Computed values

| compound | space group | case | functional | largest lasting moment of a d shell in the paramagnet [μB] | largest instantaneous moment of a d shell [μB] |
|---|---|---|---|---|---|
| La2FeZnC | P4/mmm | Ga_{Zn} center, substituted fraction x = 1/6 | PBEsol+DMFT | 0.660 | 1.925 |